Calculated properties

MoF6* + BH2* → MoF5* + BH2F* on Mo(110) / r2SCAN+rVV10//rev-vdW-DF2 (remark: the same calculation in rev-vdW-DF2 missed its lab check; an adsorbed state has a lower form, perhaps behind a barrier; the path may rise further; a lower minimum lies just before the saddle; only an estimate, as no saddle converged; further bonds break past the saddle) / activation barrier with respect to the separately adsorbed reactants: 0.15 eV
cyclo[CCH(O)CH2CH2CCHCH2CH2]_ad + O_ad → cyclo[CCH(O)CH2CH2CCHCH2CH]_ad + OH_ad on the (0001) surface of Ru / optB88-vdW//rev-vdW-DF2 (remark: the same calculation in rev-vdW-DF2 missed its lab check) / activation barrier with respect to the separately adsorbed reactants: 1.39 eV